When valence-band holes in PbSb<sub>2</sub>Te<sub>4</sub> [#166] is calculated with HSE06 + SOC, the Seebeck coefficient at 300 K (doping 1e+18 per cm³) is 222 μV/K, the Seebeck coefficient at 300 K (doping 1e+19 per cm³) is 141 μV/K, the Seebeck coefficient at 300 K (doping 1e+20 per cm³) is 108 μV/K and the Seebeck coefficient at 300 K (doping 1e+21 per cm³) is 29 μV/K.

We ran HSE06 + SOC on mobile electrons in ScSbSe<sub>3</sub> [#11] and found that its Seebeck coefficient at 300 K (doping 1e+18 per cm³) is -504 μV/K, its Seebeck coefficient at 300 K (doping 1e+19 per cm³) is -306 μV/K, its Seebeck coefficient at 300 K (doping 1e+20 per cm³) is -118 μV/K and its Seebeck coefficient at 300 K (doping 1e+21 per cm³) is -25 μV/K.

When mobile electrons in tetragonal CsAuI<sub>3</sub> perovskite [#139] is calculated with HSE06 + SOC, the Seebeck coefficient at 300 K (doping 1e+18 per cm³) is -504 μV/K, the Seebeck coefficient at 300 K (doping 1e+19 per cm³) is -306 μV/K, the Seebeck coefficient at 300 K (doping 1e+20 per cm³) is -116 μV/K and the Seebeck coefficient at 300 K (doping 1e+21 per cm³) is -22 μV/K.

We ran r²SCAN + SOC on valence-band holes in Ca<sub>2</sub>Bi<sub>2</sub>O<sub>5</sub> [#14] and found that its Seebeck coefficient at 300 K (doping 1e+18 per cm³) is 553 μV/K, its Seebeck coefficient at 300 K (doping 1e+19 per cm³) is 359 μV/K, its Seebeck coefficient at 300 K (doping 1e+20 per cm³) is 188 μV/K and its Seebeck coefficient at 300 K (doping 1e+21 per cm³) is 53 μV/K.

We ran r²SCAN + SOC on mobile electrons in BaAs<sub>2</sub>F<sub>8</sub> [#12] and found that its Seebeck coefficient at 300 K (doping 1e+18 per cm³) is -642 μV/K, its Seebeck coefficient at 300 K (doping 1e+19 per cm³) is -444 μV/K, its Seebeck coefficient at 300 K (doping 1e+20 per cm³) is -251 μV/K and its Seebeck coefficient at 300 K (doping 1e+21 per cm³) is -82 μV/K.

When valence-band holes in InAlN<sub>2</sub> [#26] is calculated with HSE06 + SOC, the Seebeck coefficient at 300 K (doping 1e+18 per cm³) is 558 μV/K, the Seebeck coefficient at 300 K (doping 1e+19 per cm³) is 361 μV/K, the Seebeck coefficient at 300 K (doping 1e+20 per cm³) is 176 μV/K and the Seebeck coefficient at 300 K (doping 1e+21 per cm³) is 54 μV/K.

When holes in Sr3Be2O5 [P21/c] is calculated with r²SCAN + SOC, the Seebeck coefficient at 300 K (doping 1e+18 per cm³) is 671 μV/K, the Seebeck coefficient at 300 K (doping 1e+19 per cm³) is 473 μV/K, the Seebeck coefficient at 300 K (doping 1e+20 per cm³) is 281 μV/K and the Seebeck coefficient at 300 K (doping 1e+21 per cm³) is 116 μV/K.

We ran HSE06 + SOC on valence-band holes in SrLa<sub>2</sub>S<sub>2</sub>F<sub>4</sub> [#139] and found that its Seebeck coefficient at 300 K (doping 1e+18 per cm³) is 519 μV/K, its Seebeck coefficient at 300 K (doping 1e+19 per cm³) is 322 μV/K, its Seebeck coefficient at 300 K (doping 1e+20 per cm³) is 148 μV/K and its Seebeck coefficient at 300 K (doping 1e+21 per cm³) is 30 μV/K.